First-principles data

r2SCAN+U gives ZrPd$_{2}$CoO$_{6}$ (space group Imma) a volume of 11.8 A^3/atom.

r2SCAN+rVV10 predicts that V$_{2}$NbSe$_{2}$ (space group P$\bar{3}$) has a volume of 18.4 A^3/atom.

r²SCAN predicts that FeMn$_{5}$Ge$_{2}$ (space group P$\bar{4}$m2) has a volume of 13.1 A^3/atom.

r²SCAN predicts that AuMn$_{2}$S$_{3}$ (space group Ibam) has a volume of 21.6 A^3/atom.